Q: What does r²SCAN give for tetragonal Sr₂SnBiP₂ (No. 99) (remark: without LO-TO splitting)?
A: The highest phonon wavenumber at q = 0 (without LO–TO splitting) is 345 cm⁻¹.

Q: What does LDA give for a Ge-for-Sb substitution in trigonal SbI₃ (under -0.5% of biaxial strain in the (0001) plane, 1 in 8) (remark: doubtful)?
A: The total magnetic moment per cell is 0.004 Bohr magnetons and the maximum spin magnetic moment on a single atom is 0.000 Bohr magnetons.

Task: estimate the HSE06 result for rhombohedral ScCrFeCoO₆ (No. 146).
Answer: calculated E_gap 3.09 eV

Task: estimate the PBE0@PBE result for the (112̄0) surface plane of hexagonal Tl₃Cl₂I (No. 187) (6.9 Å film).
Answer: conduction band minimum below the vacuum level 2.41 eV

Q: What does PBEsol give for orthorhombic CoPt₂Ni (No. 65)?
A: The calculated E_gap is 0.00 eV.

Q: What does PW91 give for a film with its surfaces parallel to the (010) planes of HfSnO₄ (about 7 Å thick ({100} on the underlying tetragonal axes), with Se for the outermost O)?
A: The ionization potential (IP) is 5.80 eV.

Q: What does PBE give for the (112̄0) surface plane of rhombohedral NiFe (No. 166) (6.2 Å film)?
A: The average DOS within approximately ±0.2 eV of the Fermi level is 1.020 states/eV per atom, the spin polarisation in the vicinity of the Fermi level is -64.08 % and the maximum spin magnetic moment on a single atom is 3.062 Bohr magnetons.

Task: estimate the MACE-MPA-0 (machine-learned potential) result for a Sb-for-Te substitution (site 1 of 4) in monoclinic SnGe₄SeTe₄ (No. 8) (1 in 12).
Answer: substitution energy E_sub 0.68 eV

Task: estimate the PBEsol result for tetragonal HfTaO₄ (No. 123).
Answer: mean atomic volume 10.4 Å³ per atom

Q: What does PBEsol give for a (10-10) film of ZnTe (about 11 Å thick, with Se for the outermost Te)?
A: The mean NN distance is 2.501 Å, the thickness between the outermost atoms is 8.474 Å and the distance from a substituted site to the nearest host atom in the film is 2.338 Å.

Task: estimate the SevenNet-0 (machine-learned potential) result for the (100) surface plane of orthorhombic WMo (No. 65) (7.9 Å film).
Answer: γ_surf 4.49 J m-2

Task: estimate the LDA result for an In-for-Pd substitution (next to 6 Pd and 6 Pt) in monoclinic Pt₅Pd₃ (No. 10) (16.7% In).
Answer: length of lattice vector a 5.517 Å, unit-cell edge length b 2.738 Å, c lattice constant 7.851 Å, mean dopant-site bond length (CN = 12) 2.764 Å and ΔV/V (per-atom volumes) 1.721 %

Task: estimate the PBEsol+D3(BJ) result for a 2D sheet of Sn₃TeSe₅ (remark: doubtful).
Answer: effective mass of electrons 0.31 m_e

Task: estimate the revPBE result for the (112̄0) surface plane of trigonal InGa₂P₂Sb (No. 156) (6.1 Å film).
Answer: ionization potential (IP) 4.78 eV

Q: What does PBE give for a N-for-O substitution (site 3 of 3) in orthorhombic Ta₂O₅ (No. 65) (under +0.8% of biaxial strain in the (001) plane, 5% N)?
A: The total magnetic moment per cell is 1 Bohr magnetons and the maximum spin magnetic moment on a single atom is 0.467 Bohr magnetons.

Q: What does PET-OMat-S (machine-learned potential) give for the (101̄0) surface plane of hexagonal Re₃Co (No. 194) (4.6 Å film)?
A: The γ_surf is 3.19 J m-2.